| Formula | Symmetry | Method | Result |
|---|---|---|---|
| Au₂Na | #227 | r2SCAN | mean Bader basin volume V_Bader of Na 9.5 Å^3; mean Bader basin volume V_Bader of Au 25.4 Å^3 |
| CmNbO₄ | #13 | r2SCAN | average QTAIM atomic volume of Cm 16.2 Å^3; mean Bader basin volume V_Bader of Nb 9.5 Å^3; mean Bader basin volume V_Bader of O 13.1 Å^3 |
| Sr4Zr3TiO12 | P-1 | r2SCAN | mean Bader basin volume V_Bader of Sr 16.2 Å^3; mean Bader basin volume V_Bader of Zr 9.8 Å^3; mean Bader basin volume V_Bader of Ti 6.9 Å^3; mean Bader basin volume V_Bader of O 13.9 Å^3 |
| CaSr₂F₇ | #12 | r2SCAN | mean Bader basin volume V_Bader of Sr 15.6 Å^3; mean Bader basin volume V_Bader of Ca 11.8 Å^3; mean Bader basin volume V_Bader of F 13.9 Å^3 |
| PtPdV₂ | #65 | r2SCAN | mean Bader basin volume V_Bader of V 10.3 Å^3; mean Bader basin volume V_Bader of Pd 17.0 Å^3; mean Bader basin volume V_Bader of Pt 19.3 Å^3 |
| MgAg5Ga2 | I4/mmm | r2SCAN | mean Bader basin volume V_Bader of Mg 6.0 Å^3; mean Bader basin volume V_Bader of Ag 19.2 Å^3; mean Bader basin volume V_Bader of Ga 17.5 Å^3 |
| Y2FeCoGe2C | Cm | r2SCAN | mean Bader basin volume V_Bader of Y 15.0 Å^3; mean Bader basin volume V_Bader of Fe 13.2 Å^3; mean Bader basin volume V_Bader of Co 13.7 Å^3; mean Bader basin volume V_Bader of Ge 21.7 Å^3; mean Bader basin volume V_Bader of C 13.5 Å^3 |
| Sn₂AlGaSr₃ | #44 | r2SCAN | mean Bader basin volume V_Bader of Sr 22.4 Å^3; mean Bader basin volume V_Bader of Ga 32.5 Å^3; mean Bader basin volume V_Bader of Al 21.0 Å^3; mean Bader basin volume V_Bader of Sn 49.6 Å^3 |
| Mg₂RhO₅B | #55 | r2SCAN | mean Bader basin volume V_Bader of Mg 4.5 Å^3; mean Bader basin volume V_Bader of Rh 11.9 Å^3; mean Bader basin volume V_Bader of B 1.6 Å^3; mean Bader basin volume V_Bader of O 12.8 Å^3 |
| Ba2Cu3O4Br2 | I4/mmm | r2SCAN+U | mean Bader basin volume V_Bader of Ba 24.9 Å^3; mean Bader basin volume V_Bader of Cu 12.9 Å^3; mean Bader basin volume V_Bader of O 14.1 Å^3; mean Bader basin volume V_Bader of Br 40.3 Å^3 |
| MoNa₃N₃ | #9 | r2SCAN | mean Bader basin volume V_Bader of Na 9.3 Å^3; mean Bader basin volume V_Bader of Mo 12.6 Å^3; mean Bader basin volume V_Bader of N 21.6 Å^3 |
| ThRb₃Br₇ | #8 | r2SCAN+rVV10 | mean Bader basin volume V_Bader of Rb 29.1 Å^3; mean Bader basin volume V_Bader of Th 21.1 Å^3; mean Bader basin volume V_Bader of Br 41.6 Å^3 |
| SnIn₆I₈ | #148 | r2SCAN+rVV10 | mean Bader basin volume V_Bader of In 31.4 Å^3; mean Bader basin volume V_Bader of Sn 24.0 Å^3; mean Bader basin volume V_Bader of I 47.4 Å^3 |
| Mn₆YGe₆ | #71 | r2SCAN | mean Bader basin volume V_Bader of Y 14.0 Å^3; mean Bader basin volume V_Bader of Mn 11.9 Å^3; mean Bader basin volume V_Bader of Ge 17.4 Å^3 |
| Ce₃NaCs₄Se₈ | #166 | r2SCAN+rVV10 | mean Bader basin volume V_Bader of Cs 38.3 Å^3; mean Bader basin volume V_Bader of Na 9.8 Å^3; mean Bader basin volume V_Bader of Ce 20.4 Å^3; mean Bader basin volume V_Bader of Se 39.3 Å^3 |
| C₆H₅Cl₂NaO₄S | #14 | r2SCAN+rVV10 | mean Bader basin volume V_Bader of Na 8.7 Å^3; mean Bader basin volume V_Bader of H 4.8 Å^3; mean Bader basin volume V_Bader of C 10.6 Å^3; mean Bader basin volume V_Bader of O 18.3 Å^3; mean Bader basin volume V_Bader of S 5.0 Å^3; mean Bader basin volume V_Bader of Cl 29.9 Å^3 |
| Co₁₀NbB₃ | #225 | r2SCAN | mean Bader basin volume V_Bader of Nb 12.3 Å^3; mean Bader basin volume V_Bader of Co 10.6 Å^3; mean Bader basin volume V_Bader of B 7.5 Å^3 |
| SnCu₅Th | #62 | r2SCAN | mean Bader basin volume V_Bader of Th 21.5 Å^3; mean Bader basin volume V_Bader of Cu 13.6 Å^3; mean Bader basin volume V_Bader of Sn 21.6 Å^3 |
| perovskite VTmO₃ | - | r2SCAN+U | mean Bader basin volume V_Bader of Tm 11.8 Å^3; mean Bader basin volume V_Bader of V 7.6 Å^3; mean Bader basin volume V_Bader of O 11.7 Å^3 |
| VCaO₃ | #15 | r2SCAN+U | mean Bader basin volume V_Bader of Ca 11.3 Å^3; mean Bader basin volume V_Bader of V 6.6 Å^3; mean Bader basin volume V_Bader of O 12.0 Å^3 |
| Co₉Ti₂Zr | #166 | r2SCAN | mean Bader basin volume V_Bader of Zr 13.6 Å^3; mean Bader basin volume V_Bader of Ti 10.4 Å^3; mean Bader basin volume V_Bader of Co 12.9 Å^3 |
| MgAsSe3 | R-3 | r2SCAN+rVV10 | mean Bader basin volume V_Bader of Mg 6.2 Å^3; mean Bader basin volume V_Bader of As 17.8 Å^3; mean Bader basin volume V_Bader of Se 33.4 Å^3 |
| ThCr2Si2-type Co₂SrP₂ | - | r2SCAN | mean Bader basin volume V_Bader of Sr 18.0 Å^3; mean Bader basin volume V_Bader of Co 11.8 Å^3; mean Bader basin volume V_Bader of P 20.4 Å^3 |
| Pt₄IrSc₅ | #123 | r2SCAN | mean Bader basin volume V_Bader of Sc 9.9 Å^3; mean Bader basin volume V_Bader of Ir 24.8 Å^3; mean Bader basin volume V_Bader of Pt 25.1 Å^3 |